r2SCAN+rVV10 shifted to the HSE06 gap run on vacancy-ordered double perovskite K2PdBr6 finished: direct-transition absorption coefficient α(589 nm) = 10 per μm, η_max of an ideal 0.5 μm thick solar cell (direct transitions only) = 15.1 %